| compound | symmetry | functional | remark | highest Γ-point phonon frequency [cm-1] |
|---|---|---|---|---|
| CrRu2 | Pnma | MACE-MPA-0 (machine-learned potential) | without LO-TO splitting | 243 |
| V3CrAl2C2 | P3m1 | SevenNet-l3i5 (machine-learned potential) | without LO-TO splitting | 678 |
| Mg2PtSn | P4/mmm | MACE-MPA-0 (machine-learned potential) | without LO-TO splitting | 243 |
| YMoN3 | P21/m | DFT (PBEsol) | without LO-TO splitting | 939 |
| Ba3In2As4 | C2/m | DFT (PBEsol) | without LO-TO splitting | 210 |
| Co2Cu2Al | R-3m | MACE-MPA-0 (machine-learned potential) | without LO-TO splitting | 291 |
| La2AgSn2 | P4/mbm | PET-OMat-S (machine-learned potential) | without LO-TO splitting | 159 |
| Sc2InS | R3m | DFT (PBEsol) | without LO-TO splitting | 368 |